First-principles data

In2O3 (amorphous), O atom (bonded to 4 In; 3.39 Å from the defect) at an O vacancy holding one H (charge +1; as H on metal; the missing O was bonded to 3 In; nearest metals In at 2.1 Å, In at 2.2 Å, In at 2.3 Å, In at 3.1 Å and In at 3.2 Å)
functional: DFT-r2SCAN
remark: not checked against measurements; a learned potential made the glass; without the cell's charged background, about 0.2 eV higher per unit of positive charge; with the core hole its sign may differ
O 1s binding energy shift without final-state effects, relative to the O average in the defect-free film: 0.23 eV
O 1s binding energy shift in the initial-state approximation, relative to the same atom without the defect: 0.02 eV

amorphous In-Ga oxide (In:Ga = 1:2), O atom (bonded to 1 In and 3 Ga; to 2 In and 2 Ga without the defect; 3.79 Å from the defect) at an O vacancy (charge +2; the missing O was bonded to 2 In and 1 Ga; nearest metals In at 1.6 Å, Ga at 2.6 Å, In at 2.6 Å, Ga at 3.1 Å and Ga at 3.6 Å)
functional: DFT-r2SCAN
remark: not checked against measurements; a learned potential made the glass; includes a lasting rearrangement of the glass; without the cell's charged background, about 0.2 eV higher per unit of positive charge; with the core hole its sign may differ
O 1s binding energy shift without final-state effects, relative to the O average in the defect-free film: -0.51 eV
O 1s binding energy shift in the initial-state approximation, relative to the same atom without the defect: -0.09 eV

amorphous indium zinc oxide with an atomic In:Zn ratio of 5:1, O atom (bonded to 3 In and 1 Zn; to 4 In without the defect; 3.19 Å from the defect) at an O vacancy holding two H (charge 0; as two H on metals; the missing O was bonded to 3 In; nearest metals In at 1.8 Å, In at 2.3 Å, In at 2.4 Å, In at 3.1 Å and In at 3.3 Å)
functional: DFT-r2SCAN
remark: not checked against measurements; a learned potential made the glass; with the core hole its sign may differ
O 1s binding energy shift without final-state effects, relative to the O average in the defect-free film: 0.23 eV
O 1s binding energy shift in the initial-state approximation, relative to the same atom without the defect: -0.06 eV

In-Ga-Zn oxide (amorphous, 1:4:1 metal atomic ratio), O atom (bonded to 3 Ga; to 2 Ga without the defect; 3.00 Å from the defect) at interstitial H (charge +1; as a hydroxyl; nearest metals Zn at 2.5 Å, Ga at 2.6 Å, In at 2.6 Å, Ga at 2.8 Å and Ga at 2.8 Å)
functional: DFT-r2SCAN
remark: not checked against measurements; a learned potential made the glass; includes a lasting rearrangement of the glass; without the cell's charged background, about 0.2 eV higher per unit of positive charge; with the core hole its sign may differ
O 1s binding energy shift without final-state effects, relative to the O average in the defect-free film: -0.18 eV
O 1s binding energy shift in the initial-state approximation, relative to the same atom without the defect: 0.28 eV

amorphous In-Ga-Zn oxide (In:Ga:Zn = 3:2:1), O atom (bonded to 2 In, 1 Ga and 1 Zn; 3.76 Å from the defect) at interstitial H (charge -1; as a hydroxyl; nearest metals Ga at 2.4 Å, In at 2.7 Å, Ga at 2.8 Å, Ga at 3.0 Å and Ga at 3.0 Å)
functional: DFT-r2SCAN
remark: not checked against measurements; a learned potential made the glass; metals trap two of the electrons, and in HSE06 such forms are almost never as stable as charge +1; without the cell's charged background, about 0.2 eV higher per unit of positive charge; with the core hole its sign may differ
O 1s binding energy shift without final-state effects, relative to the O average in the defect-free film: 0.21 eV
O 1s binding energy shift in the initial-state approximation, relative to the same atom without the defect: 0.20 eV

amorphous indium zinc oxide with an atomic In:Zn ratio of 1:2, O atom (neighbours Zn at 2.00 Å (which has 3 O), Zn at 2.02 Å (4 O), In at 2.11 Å (4 O), In at 2.31 Å (6 O); 2.66 Å from the defect) at an O vacancy (charge 0; the missing O was bonded to 2 In and 2 Zn; nearest metals In at 1.8 Å, Zn at 1.8 Å, Zn at 2.5 Å, In at 2.7 Å and Zn at 3.1 Å)
functional: DFT-r2SCAN
remark: not checked against measurements; a learned potential made the glass; with the core hole its sign may differ
O 1s binding energy shift without final-state effects, relative to the O average in the defect-free film: 0.62 eV
O 1s binding energy shift in the initial-state approximation, relative to the same atom without the defect: 0.30 eV

amorphous InGaZnO4 (cooled at 270 K/ps), O atom (bonded to 2 In and 1 Zn; 3.08 Å from the defect) at an O vacancy with one H 2.1 Å away (charge -1; as H on metal; the missing O was bonded to 1 Ga and 3 Zn; the metals nearest to the vacant site are Ga at 1.7 Å, Zn at 1.8 Å, Zn at 2.0 Å, Zn at 2.6 Å and Zn at 2.7 Å)
functional: DFT-r2SCAN
remark: not checked against measurements; a learned potential made the glass; it may ionize in a larger cell; metals trap two of the electrons, and in HSE06 such forms are almost never as stable as charge +1; includes a lasting rearrangement of the glass; without the cell's charged background, about 0.2 eV higher per unit of positive charge; with the core hole its sign may differ
O 1s binding energy shift without final-state effects, relative to the O average in the defect-free film: -0.52 eV
O 1s binding energy shift in the initial-state approximation, relative to the same atom without the defect: -0.12 eV

amorphous In-Ga-Zn oxide (In:Ga:Zn = 1:3:6), O atom (bonded to 1 Ga and 3 Zn; 3.77 Å from the defect) at interstitial H (charge +1; as a hydroxyl; nearest metals Ga at 2.4 Å, Ga at 2.5 Å, Zn at 2.8 Å, In at 3.4 Å and Zn at 3.5 Å)
functional: DFT-r2SCAN
remark: not checked against measurements; a learned potential made the glass; without the cell's charged background, about 0.2 eV higher per unit of positive charge; with the core hole its sign may differ
O 1s binding energy shift without final-state effects, relative to the O average in the defect-free film: 0.47 eV
O 1s binding energy shift in the initial-state approximation, relative to the same atom without the defect: 0.01 eV

amorphous In-Ga oxide (In:Ga = 3:1), O atom (bonded to 4 In; 3.64 Å from the defect) at an O vacancy with one H 2.3 Å away (charge -1; as H on metal; the missing O was bonded to 4 In; the metals nearest to the vacant site are Ga at 1.6 Å, In at 2.2 Å, In at 2.3 Å, In at 2.6 Å and In at 3.7 Å)
functional: DFT-r2SCAN
remark: not checked against measurements; a learned potential made the glass; it may ionize in a larger cell; metals trap two of the electrons, and in HSE06 such forms are almost never as stable as charge +1; without the cell's charged background, about 0.2 eV higher per unit of positive charge; with the core hole its sign may differ
O 1s binding energy shift without final-state effects, relative to the O average in the defect-free film: 0.21 eV
O 1s binding energy shift in the initial-state approximation, relative to the same atom without the defect: -0.20 eV

amorphous In-Ga oxide (In:Ga = 2:1), O atom (bonded to 4 In; 2.71 Å from the defect) at interstitial H (charge -1; as a hydroxyl; nearest metals In at 2.1 Å, In at 2.4 Å, In at 2.4 Å, In at 2.7 Å and In at 2.8 Å)
functional: DFT-r2SCAN
remark: not checked against measurements; a learned potential made the glass; the structure isn't a minimum in HSE06; it may ionize in a larger cell; metals trap two of the electrons, and in HSE06 such forms are almost never as stable as charge +1; without the cell's charged background, about 0.2 eV higher per unit of positive charge; with the core hole its sign may differ
O 1s binding energy shift without final-state effects, relative to the O average in the defect-free film: -0.37 eV
O 1s binding energy shift in the initial-state approximation, relative to the same atom without the defect: -0.13 eV

In-Ga-Zn oxide (amorphous, 1:3:2 metal atomic ratio), O atom (bonded to 1 Ga and 3 Zn; 3.95 Å from the defect) at an O vacancy holding one H (charge +1; as H on metal; the missing O was bonded to 2 Ga and 1 Zn; nearest metals Ga at 1.8 Å, Zn at 2.0 Å, Ga at 2.8 Å, Zn at 3.3 Å and Ga at 3.5 Å)
functional: DFT-r2SCAN
remark: not checked against measurements; a learned potential made the glass; includes a lasting rearrangement of the glass; without the cell's charged background, about 0.2 eV higher per unit of positive charge; with the core hole its sign may differ
O 1s binding energy shift without final-state effects, relative to the O average in the defect-free film: 0.28 eV
O 1s binding energy shift in the initial-state approximation, relative to the same atom without the defect: -0.02 eV

amorphous In-Ga oxide (In:Ga = 1:5), O atom (bonded to 1 In and 3 Ga; to 1 In and 2 Ga without the defect; 3.20 Å from the defect) at interstitial H (charge -1; as a hydroxyl; nearest metals Ga at 2.6 Å, In at 2.7 Å, Ga at 2.8 Å, Ga at 3.1 Å and Ga at 3.2 Å)
functional: DFT-r2SCAN
remark: not checked against measurements; a learned potential made the glass; metals trap two of the electrons, and in HSE06 such forms are almost never as stable as charge +1; includes a lasting rearrangement of the glass; without the cell's charged background, about 0.2 eV higher per unit of positive charge; with the core hole its sign may differ
O 1s binding energy shift without final-state effects, relative to the O average in the defect-free film: -0.58 eV
O 1s binding energy shift in the initial-state approximation, relative to the same atom without the defect: -0.29 eV